Calculated properties

transition-state theory on r2SCAN+rVV10 predicts that the reaction iPrOH → C3H7O* + H* (by C-H scission; iPrOH = isopropanol) on Ru(0001) (clean surface) (1.01 nm² cell, gas at 10 Pa) (remark: this method missed its lab check on sticking probabilities; assumes that the H is carried off) has a common logarithm of the net per-site reaction rate in s⁻¹ at 150 °C, competition from other reactions ignored of 4.5, a common logarithm of the net per-site reaction rate in s⁻¹ at 250 °C, competition from other reactions ignored of 4.4, a common logarithm of the net per-site reaction rate in s⁻¹ at 350 °C, competition from other reactions ignored of 4.1 and a common logarithm of the net per-site reaction rate in s⁻¹ at 450 °C, competition from other reactions ignored of 3.7. scalar-relativistic PBE0 gives a free pair of neutral sodium and technetium atoms (lowest electronic state found, head-on collision, by centre-of-mass energy) (remark: not checked against measurements) a r_min at 1000 eV of 0.4905 Å and a r_min at 3000 eV of 0.3219 Å. DFT-r2SCAN gives an O atom (bonded to 3 In and 1 Ga; 3.80 Å from the defect) at an O vacancy holding two H (charge 0; as two H on metals; the missing O was bonded to 4 In; nearest metals In at 2.1 Å, In at 2.2 Å, In at 2.3 Å, In at 2.3 Å and In at 3.4 Å) in amorphous phase of In-Ga-Zn-O with 10:1:1 cation stoichiometry (remark: not checked against measurements; a learned potential made the glass; with the core hole its sign may differ) an initial-state O 1s binding energy relative to the average for oxygen in the defect-free film of 0.56 eV and a change in the atom's initial-state O 1s binding energy on introducing the defect of 0.10 eV. r2SCAN-D4//ωB97X-D3(BJ) predicts that the gas-phase dissociative ionization e⁻ + Ru(allyl)Cl(CO) → Ru(allyl)(CO)⁺ + Cl + 2 e⁻ (remark: not checked against measurements) has a thermodynamic threshold energy at 0 K of 11.18 eV. r2SCAN-D4//ωB97X-D3(BJ) gives the gas-phase dissociative electron attachment e⁻ + AlCpCl2 → AlCpCl + Cl⁻ (remark: not checked against measurements) a thermodynamic threshold energy at 0 K of 1.18 eV. LC-ωPBE-D3(BJ)/SMD//B3LYP-D4 gives Si-Si scission by F⁻(aq) (Si model cluster: Si(SiH₃)F₂-SiH₃) (3 further explicit waters, etchant at 1 mol/L, an alternative to the lowest path found, associative path) (remark: this method missed its lab check; rough, as a constrained structure stands in for a saddle) a free energy of activation ΔG_act (25 °C, max. rise from reactants or any prior minimum) of 77.4 kJ mol⁻¹. DD-r2SCAN gives Pd on Hf's site in monoclinic HfO2 (P21/c) (net spin 1 μB at charge -1 and 0 μB at charge -2, in a metastable form at charge -2) (remark: a lower electronic state was found; the host also self-traps holes; such barriers missed their lab check, and real ones can be far lower) a classical hole trapping barrier from configuration-coordinate potential energy curves, defect charge -2 before capture of 2.05 eV and an Eb (Marcus), hole capture, q = -2 of 1.66 eV. HSE06 (relaxed in HSE06) gives interstitial H₂ in amorphous Ga-Zn-O (Ga:Zn = 1:2) (mean over sites beside voids, Fermi level at the conduction band minimum, against H2 gas) (remark: a learned potential made the glass; not checked against measurements) a defect formation energy ΔEf (charge state 0, H₂ not dissociated) of 0.07 eV.